First-principles data

## clean Si0.75Ge0.25(001)-2×1, band of the bend of SiH bonded to Ge and two Si (2 modes per cell) at the reacting site after the step SiH2Cl2(g) → SiHCl2* + H* (at the two atoms of one dimer (bare Si and bare Si)), cell area 2.4 nm²
rev-vdW-DF2 results
remark: not checked against measurements; the product may have lower forms
IR intensity per cell from the dynamic dipole normal to the surface: 0.6 km/mol

## non-crystalline In–Ga–Zn oxide with [In]:[Ga]:[Zn] = 3:1:2, O atom (neighbours Zn at 1.98 Å (which has 4 O), Zn at 1.99 Å (4 O), In at 2.12 Å (5 O), In at 2.20 Å (4 O); 2.84 Å from the defect) at an O vacancy (charge +1; the missing O was bonded to 4 In; nearest metals In at 1.9 Å, In at 2.2 Å, In at 2.3 Å, In at 2.4 Å and Ga at 3.4 Å)
HSE06 on r2SCAN geometries results
remark: a learned potential made the glass; it may ionize in a larger cell
s contribution to the local spin moment in the PAW sphere: 0.011 electrons
p-electron spin moment of the atom within its PAW sphere: 0.086 electrons